DFT results

[HSE06 hybrid DFT] YCoBN (space group P4/nmm, #129) (remark: without LO-TO splitting): highest optical phonon frequency at Γ = 893 cm^-1
[HSE06 hybrid DFT] Cd3Ir2Ag (space group P4/mmm, #123): electronic density of states near the Fermi level (within about 0.4 eV) = 0.284 states/eV per atom
[r2SCAN meta-GGA] TaVTi4Ga2 (space group I4/mmm, #139), +1% isotropic strain within the (001) plane: lowest zone-center optical phonon frequency (negative if imaginary) = 85.25 cm^-1
[PET-OMAD-S (machine-learned potential)] Ca2Rh3As (space group R-3m, #166): VRH shear modulus G = 49.46 GPa, isotropic Young's modulus in the Voigt–Reuss–Hill (VRH) scheme = 130.8 GPa, C11 = 203.4 GPa, C12 = 74.58 GPa, C13 = 83.32 GPa, C33 = 215.4 GPa
[r2SCAN+rVV10] SnCdSeTe (space group P6_3mc, #186): direction-averaged hole mass mh (harmonic mean) = 0.299 m_e
[r2SCAN meta-GGA] Cr2GaC (space group R3m): volume per atom = 11 Å³ per atom
[SCAN] LaZn2P2 (space group I4/mmm), on the lattice of LaCu2P2: calculated band gap = 0.0 eV
[DFT (PBEsol)] Zr2SiGeO8 (space group I-4m2, #119), +2% (110) biaxial strain, out-of-plane dimension fixed (remark: without LO-TO splitting): highest optical phonon frequency at Γ = 902 cm^-1
[MACE-MPA-0 (machine-learned potential)] Cu3In2 (space group P-3m1, #164) (remark: without LO-TO splitting): highest optical phonon frequency at Γ = 178 cm^-1
[r2SCAN+rVV10] Ta2ZrGe6 (space group C222, #21): electronic density of states near the Fermi level (within about 0.2 eV) = 0.240 states/eV per atom
[DFT-LDA] ordered Ta0.5Nb0.5Pt (space group C2/m, #12), +1.6% isotropic strain within the (001) plane: electronic density of states near the Fermi level (within about 0.2 eV) = 0.843 states/eV per atom
[TASK] Zr4O (space group Pm-3m, #221): electronic density of states near the Fermi level (within about 0.2 eV) = 0.632 states/eV per atom
[PBEsol+D3(BJ)] Au2ZnSiS2Te2 (space group C2, #5): formation energy per atom = -0.2 eV per atom
[PET-OMAD-S (machine-learned potential)] marcasite-type FeSe2 (space group Pnnm, #58), at a pressure of 4 GPa: VRH shear modulus G = 94.29 GPa, isotropic Young's modulus in the Voigt–Reuss–Hill (VRH) scheme = 231.6 GPa, Poisson's ratio (Hill) = 0.228, longitudinal acoustic velocity (polycrystalline average) = 5.904 km/s, transverse sound velocity vt of the polycrystalline aggregate = 3.505 km/s, θD from the mean sound velocity = 464.3 K; vs measured: FeSe2 (Pnnm) at ambient pressure: Debye temperature 366 K (calorimetric, low-temperature limit)
[r2SCAN meta-GGA] Al4GeO8 (space group C2/m, #12), under uniaxial strain of -2% in the [100] direction: energy relative to the unstrained structure = 2.209 meV per atom, longitudinal stress in uniaxial tension (+) or compression (−) = -3.509 GPa
[HSE06 hybrid DFT] TaNb (space group P21/m): incompressibility = 192 GPa
[AM05] V3Al (space group Pm-3n): volume per atom = 13 Å³ per atom
[HSE06 hybrid DFT] Ta2W2Co (space group I4/mmm, #139) (remark: not the ground state): volume per atom = 16 Å³ per atom
[vdW-DF3-opt1] Sc2Ni8AlIn (space group Immm, #71): electronic density of states near the Fermi level (within about 0.4 eV) = 0.736 states/eV per atom, ScNi4Al–ScNi4In mixing energy (Cmmm endmembers as reference) = 0.560 meV per atom
[r2SCAN+D3(BJ)] ordered Hf0.5Zr0.5S2 (space group P-3m1, #164), +1.5% isotropic strain within the (0001) plane: calculated band gap = 1.3 eV
[PET-OMat-S (machine-learned potential)] ordered Mg0.5Hg0.5Se (space group P-4m2, #115), +1.2% isotropic strain within the (001) plane (remark: without LO-TO splitting): highest optical phonon frequency at Γ = 263 cm^-1
[r2SCAN meta-GGA] Hf2CoN (space group Cmcm, #63), under uniaxial strain of -1.6% in the [010] direction: maximum first-shell bond length around cobalt = 2.835 angstrom, average transverse strain = 0.503 %
[r2SCAN meta-GGA] LuFCl2 (space group C2/c, #15), at a pressure of 8 GPa: static dielectric constant = 9
[BLYP] MnBeGeSiAs4 (space group I-4, #82) (remark: doubtful: it includes the strain energy of another functional's geometry): Be2GeSiAs4–Mn2GeSiAs4 mixing energy (I-4 endmembers as reference) = 23.77 meV per atom